DFT results

We ran HSE06 on a neutral Cd interstitial in CdSn5Te6 (space group C2/m) (36-atom cell, from the pure elements) (remark: doubtful: it includes the strain energy of another functional's geometry) and found that its defect formation energy is 1.5 eV.

We ran HSE06 on the (100) surface of In2Ga2AlN5 (space group C2) (3.7 Å film) and found that its ionization potential (IP) is 5.6 eV.